Calculated properties

compound  symmetry  system  theory  remark  computed max. energy gap near EF [eV]  computed ε(lowest unoccupied) − ε(highest occupied) [eV]
PdPbF4  I4/mcm, #140  -  DSH  -  5.497  5.497
HfSe  I41md, #109  Ti_Hf, 1 of 18 replaced  HSE06  doubtful: the k-points may have missed a band edge, or a crossing of bands  0.230  0.230